Computed values

[HSE06] monoclinic K₅InO₄ in P2/m, #10: computed band gap = 0.7 eV
[SevenNet-l3i5 (machine-learned potential)] orthorhombic NbTi₃C₂Si₂ in Pmm2, #25: formation energy = -0.4 eV per atom